Solute Co atoms in niobium disilicide (No. 180) (rich limits set by the pure elements or spontaneous vacancies, ignoring other compounds) was studied in PBEsol on r²SCAN geometries (remark: not checked against measurements), where its equilibrium activation energy for diffusion by the interstitial mechanism, relative to its most stable site (Nb-rich limit) equals 2.84 eV and its equilibrium activation energy for diffusion by the interstitial mechanism, relative to its most stable site (Si-rich limit) equals 3.39 eV.
Within optB86b-vdW on r²SCAN geometries, dissolved Sb in TiSi (Pnma) (rich limits set by the pure elements or spontaneous vacancies, ignoring other compounds) (remark: not checked against measurements) is found to have an equilibrium activation energy for diffusion by the interstitial mechanism, relative to its most stable site (Ti-rich limit) of 7.35 eV and an equilibrium activation energy for diffusion by the interstitial mechanism, relative to its most stable site (Si-rich limit) of 5.80 eV.
Solute Co atoms in hafnium carbide (No. 225) (rich limits set by the pure elements or spontaneous vacancies, ignoring other compounds) was studied in PBEsol on r²SCAN geometries (remark: not checked against measurements), where its equilibrium activation energy for diffusion by the interstitial mechanism, relative to its most stable site (Hf-rich limit) equals 2.94 eV and its equilibrium activation energy for diffusion by the interstitial mechanism, relative to its most stable site (C-rich limit) equals 3.01 eV.